When the surface reaction CHNH2_ads → CNH2_ads + H_ads on single-crystal Ru(10-11) is calculated with harmonic transition-state theory on optB88-vdW//rev-vdW-DF2 (remark: the same calculation in rev-vdW-DF2 missed its lab check on barriers), the log10(kf/s⁻¹) at 200 °C is 9.5, the log10(kf/s⁻¹) at 300 °C is 10.2, the log10(kf/s⁻¹) at 400 °C is 10.7 and the log10 of the site-normalized backward rate constant in s⁻¹ at unit coverages, 300 °C is 4.0.
When the reaction Al(CH3)I* → Al(CH3)* + I* on Mo(110) is calculated with harmonic transition-state theory on r2SCAN+rVV10//rev-vdW-DF2 (remark: the same calculation in rev-vdW-DF2 missed its lab check on barriers; an adsorbate has partly split; a pose with a barely broken bond is lower; an earlier saddle may be higher), the log10(kf/s⁻¹) at 200 °C is 12.6, the log10(kf/s⁻¹) at 300 °C is 12.6 and the log10(kf/s⁻¹) at 400 °C is 12.6.